- KInS₂ (R3̄m), using the KLuS₂ cell parameters: DFT (PBEsol) hole eff. mass (directional harmonic avg.) 0.679 m_e
- SnHfO₂S (P4/mmm), at p = 6 GPa: DFT (PBEsol) hole eff. mass (directional harmonic avg.) 0.096 m_e
- Ba3Si6N2O12 (P-3), -1% uniaxial strain along [1-100]: DFT (r2SCAN) (remark: doubtful) hole eff. mass (directional harmonic avg.) 1.925 m_e
- AlGa₃O₆ (R3): PBE+D3 hole eff. mass (directional harmonic avg.) 1.528 m_e
- M'-LuTaO4 (P2/c): DFT (PBE) hole eff. mass (directional harmonic avg.) 1.973 m_e
- Y₃Sc₃GaN₇ (R3m): DFT (PBE) (remark: doubtful: the gap is so narrow that the bands may be inverted) hole eff. mass (directional harmonic avg.) 0.496 m_e
- Zr₃Ge₃N₈ (P6̄): DFT-LDA hole eff. mass (directional harmonic avg.) 1.219 m_e
- B2NP (R3m): DFT (r2SCAN) hole eff. mass (directional harmonic avg.) 0.289 m_e